Formula; Space group; Case; Theory; Result
Ni₃CoFe; P3m1; -; LDA; "electronic density of states near the Fermi level (within about 0.4 eV) 1.390 states/eV per atom; spin polarisation in the vicinity of the Fermi level -36.08 %; largest local magnetic moment (spin contribution) 2.148 Bohr magnetons"
Sr4Zn; Pm-3m; -; r²SCAN; electronic density of states near the Fermi level (within about 0.4 eV) 1.257 states/eV per atom
Rh₄Ta; I4/mmm; -; r²SCAN+rVV10; electronic density of states near the Fermi level (within about 0.4 eV) 1.032 states/eV per atom
Ag4Sn2Se5; C2/m; Bi substituting for Sn, 1 in 6; LDA; electronic density of states near the Fermi level (within about 0.4 eV) 0.419 states/eV per atom
In₃Ca₉N₂; P3̄m1; -; r²SCAN+rVV10; electronic density of states near the Fermi level (within about 0.4 eV) 0.694 states/eV per atom
Sn₂Rh₆Ti₃Ge; Immm; -; LDA (VWN); electronic density of states near the Fermi level (within about 0.4 eV) 0.561 states/eV per atom
Ba₅Sb₃; P6₃/mcm; point defect V_Ba⁰ (14-fold site), 32-atom cell; MS0; electronic density of states near the Fermi level (within about 0.4 eV) 0.310 states/eV per atom
Al₂C; P6₃/mmc; point defect Zn_Al, 1 in 36; optB88-vdW; electronic density of states near the Fermi level (within about 0.4 eV) 0.079 states/eV per atom
FeCu₃S₄; I4̄2m; point defect Ga_Fe, 1 in 4; r²SCAN; "electronic density of states near the Fermi level (within about 0.4 eV) 0.578 states/eV per atom; spin polarisation in the vicinity of the Fermi level 31.45 %; net magnetic moment of the simulation cell (spin only) 7.514 Bohr magnetons; largest local magnetic moment (spin contribution) 3.329 Bohr magnetons"
Al₃Nb₂Hf₄C₃; C2/c; point defect Alᵢ⁰, 24-atom cell; HSE; electronic density of states near the Fermi level (within about 0.4 eV) 0.274 states/eV per atom
Fe₂MnTi₃; P4/mmm; point defect Cu_Mn, 1 in 4; r²SCAN+rVV10; "electronic density of states near the Fermi level (within about 0.4 eV) 0.451 states/eV per atom; net magnetic moment of the simulation cell (spin only) 0.000 Bohr magnetons; largest local magnetic moment (spin contribution) 0.000 Bohr magnetons"
Pt₅S₃Se₆Te; P3m1; point defect V_Se⁰ (site 5 of 6), 45-atom cell; GFN1-xTB (tight binding); electronic density of states near the Fermi level (within about 0.4 eV) 0.328 states/eV per atom